Simulation summary

trigonal GaTi$_{3}$N$_{4}$ (space group P3m1), spin-unpolarized by DFT (r2SCAN) => formation energy from the elements -1.51 eV/atom
orthorhombic PdRu$_{2}$O$_{5}$ (space group Pmn2$_{1}$) by DFT (r2SCAN) => formation energy from the elements -0.85 eV/atom
Ti4Co6Rh2In3Ge (space group R-3m) by DFT (r2SCAN) => formation energy from the elements -0.32 eV/atom
monoclinic CuAlSn$_{2}$O$_{6}$ (space group Pc) by r2SCAN+rVV10 => formation energy from the elements -2.01 eV/atom
triclinic Ga$_{5}$BiP$_{4}$ (space group P1) by r2SCAN+rVV10 => formation energy from the elements -0.38 eV/atom
trigonal Ni$_{3}$TiO$_{5}$ (space group P3) by r2SCAN+U => formation energy from the elements -1.86 eV/atom
tetragonal BeGe$_{2}$P$_{2}$ (space group I$\bar{4}$m2) by r2SCAN+rVV10 => formation energy from the elements -0.24 eV/atom
Li2CdGe (space group P4/nmm) by DFT (r2SCAN) => formation energy from the elements -0.27 eV/atom
BiFe2SbO6 (space group Cmc21) by DFT (r2SCAN) => formation energy from the elements -1.47 eV/atom
monoclinic CoNb$_{8}$Si$_{2}$Te$_{8}$ (space group C2) by r2SCAN+rVV10 => formation energy from the elements -0.63 eV/atom
MgZn2Be2Te5 (space group P21) by r2SCAN+rVV10 => formation energy from the elements -0.58 eV/atom
Ca3NbO5 (space group Cmc21) by DFT (r2SCAN) => formation energy from the elements -3.07 eV/atom
hexagonal FeRhO$_{3}$ (space group P6$_{3}$/mmc) by hybrid DFT (HSE06) => formation energy from the elements -1.30 eV/atom
orthorhombic HgZn$_{2}$Se$_{2}$I$_{2}$ (space group Fmm2) by DFT (r2SCAN) => formation energy from the elements -0.58 eV/atom
BaLaTaO5 (space group P-1) by DFT (r2SCAN) => formation energy from the elements -3.42 eV/atom
orthorhombic AlBN$_{2}$ (space group Pmc2$_{1}$) by DFT (r2SCAN) => formation energy from the elements -1.36 eV/atom
hexagonal CsVF$_{3}$ (space group P6$_{3}$/mmc) by r2SCAN+U => formation energy from the elements -3.02 eV/atom
orthorhombic GeSi$_{2}$Se$_{6}$ (space group Fdd2) by r2SCAN+rVV10 => formation energy from the elements -0.43 eV/atom
triclinic AlMo$_{2}$N$_{5}$ (space group P$\bar{1}$) by DFT (r2SCAN) => formation energy from the elements -0.61 eV/atom
Ba2SiP4 (space group I-42d) by DFT (r2SCAN) => formation energy from the elements -0.96 eV/atom
triclinic AgHg$_{6}$InSi$_{4}$O$_{4}$F$_{24}$ (space group P1) by DFT (r2SCAN) => formation energy from the elements -2.38 eV/atom
hexagonal CaCuSn (space group P6$_{3}$/mmc) by DFT (r2SCAN) => formation energy from the elements -0.44 eV/atom
monoclinic ZrNbTe$_{5}$ (space group P2$_{1}$/m), spin-unpolarized by r2SCAN+rVV10 => formation energy from the elements -0.68 eV/atom
trigonal Hf$_{2}$NbFe (space group P3m1) by DFT (r2SCAN) => formation energy from the elements -0.05 eV/atom